Crystal & Case & Theory & Remark & C_Q (e²qQ/h) of ¹⁷O [MHz] \\
\hline
a-InGaZnO$_4$ cooled at a rate of 270 × 10¹² K/s & O atom (bonded to 2 In and 1 Ga; 2.52 Å from the defect) at an O vacancy holding one H (charge +1; as H on metal; the missing O was bonded to 2 In and 2 Ga; nearest metals Ga at 1.8 Å, In at 2.1 Å, Ga at 2.3 Å, In at 2.5 Å and In at 3.6 Å) & LAK on r²SCAN geometries & such values missed their lab check; a learned potential made the glass & 5.07 \\